According to r²SCAN molecular dynamics, the recoil ejection of S from the surface of bare zinc-blende ZnS(110) (kick along the outward normal to the S atom, which has 3 S-Zn bonds to the surface and lies 0.01 Å below the highest atom, 1.22 nm² cell at 0 K, one trajectory after a recoil of 7.819 eV) has a maximum restoring force F_max on S of 3.76 eV/Å, a sulfur height increase Δh at peak force of 1.34 Å, a zenith angle of the direction of travel as the ejected S clears the surface of 43 deg, a kinetic energy of S parallel to the surface at the moment of escape of 0.31 eV, a slab KE as S clears the surface of 0.43 eV and a Δr_max of the slab atoms as the ejected S comes clear of 0.77 Å.